Computed values

When K on Ba's site in Ba(NO3)Cl [Pnma] is calculated with r2SCAN with HSE06 band edges (remark: further charges may be stable), the transition level above valence band (0/-1) is 1.80 eV and the transition level below conduction band (0/-1) is 3.10 eV.

We ran DD-RSH-CAM on carbon substituting for oxygen (C(O)) in TbPO4 (terbium phosphate) [I4_1/amd, #141] (remark: further charges may be stable; 4f levels left out) and found that its transition level above valence band (+4/+2) is 2.91 eV, its transition level below conduction band (+4/+2) is 7.09 eV, its transition level above valence band (+2/+1) is 3.26 eV, its transition level below conduction band (+2/+1) is 6.74 eV, its transition level above valence band (+1/0) is 3.71 eV and its transition level below conduction band (+1/0) is 6.28 eV.

When the silver vacancy (V(Ag)) in AgInGeTe4 [I-4, #82] is calculated with r2SCAN+rVV10 with HSE06 band edges, the transition level above valence band (0/-1) is 0.03 eV and the transition level below conduction band (0/-1) is 1.32 eV.

When interstitial hydrogen (H(i)) in HfZrO4 (HZO) [Pc, #7] (compositionally ordered alloy) is calculated with r2SCAN meta-GGA, the transition level above valence band (+1/-1) is 3.20 eV.

We ran HSE06 hybrid DFT on indium substituting for hafnium (In(Hf)) in polar orthorhombic hafnium oxide [Pca2_1, #29] (remark: the host may rearrange around In_Hf(+1)) and found that its transition level above valence band (+1/0) is 0.47 eV and its transition level below conduction band (+1/0) is 5.62 eV.

We ran HSE06 hybrid DFT on nitrogen substituting for oxygen (N(O)) in M-type holmium tantalate (8f site at (0.24, 0.47, 0.21)) (remark: 4f levels left out) and found that its transition level above valence band (+3/+2) is 1.17 eV and its transition level below conduction band (+3/+2) is 4.54 eV.

We ran HSE06 hybrid DFT on chlorine substituting for sulfur (Cl(S)) in RbBS3 [P2_1/c, #14] (Wyckoff 4e, x = 0.06, y = 0.7, z = 0.87) and found that its transition level above valence band (+1/-1) is 1.57 eV and its transition level below conduction band (+1/-1) is 1.90 eV.

We ran r2SCAN with HSE06 band edges on fluorine substituting for oxygen (F(O)) in In2SnO5 [Cmcm, #63] (8f site at (0, 0.05, 0.12)) and found that its transition level above valence band (+1/0) is 2.89 eV and its transition level below conduction band (+1/0) is 0.03 eV.

When Ge vacancy in ScGeSbO6 [P42nm] is calculated with HSE06 hybrid DFT (remark: further charges may be stable), the transition level above valence band (+1/0) is 0.61 eV, the transition level below conduction band (+1/0) is 3.18 eV, the transition level above valence band (0/-4) is 1.77 eV and the transition level below conduction band (0/-4) is 2.02 eV.

We ran r2SCAN with HSE06 band edges on chlorine substituting for sulfur (Cl(S)) in Y2S3 (yttrium sulfide) [Pnma, #62] (multiplicity 4, Wyckoff letter c, fractional position 0.27, 0.25, 0.19) (remark: Its formation energy is below zero at every Fermi level, so either the crystal takes up this defect in bulk, or a competing phase that would limit it isn't listed) and found that its transition level above valence band (+1/0) is 1.43 eV and its transition level below conduction band (+1/0) is 0.02 eV.

When Al on Ga's site next to C on Ga's site in wurtzite GaN [P63mc] is calculated with r2SCAN meta-GGA, the transition level above valence band (+2/+1) is -0.24 eV.

When Se on P's site in alpha-ZnP2 [P43212] (site 8b at 0.01 0.02 0.37) is calculated with r2SCAN with HSE06 band edges, the transition level above valence band (+1/0) is 1.53 eV, the transition level below conduction band (+1/0) is 0.61 eV, the transition level above valence band (0/-1) is 1.75 eV and the transition level below conduction band (0/-1) is 0.40 eV.